DFT results

| Formula | Symmetry | Functional | Result | expt. |
|---|---|---|---|---|
| MgHgZn2S4 | I-42m | derived from G₀W₀@HSE06 | ΔEg (G₀W₀ − HSE06) 0.61 eV | - |
| sphalerite (ZnS) | - | r2SCAN+rVV10 | mass per unit volume 4.18 g/cm3; decomposition energy ΔEd (compound minus competing phases) -571 meV per atom; E_coh per atom 3.35 eV per atom | density 4.09 g/cm³ (β, 300 K), cohesive energy 609 kJ/mol (zinc blende) |
| KGeH2 | P1, No. 1 | r²SCAN | mass per unit volume 2.40 g/cm3; decomposition energy ΔEd (compound minus competing phases) 13 meV per atom; E_coh per atom 2.54 eV per atom | - |
| CdZrF6 | Fm-3m, No. 225 | r²SCAN | compression modulus 75 GPa | - |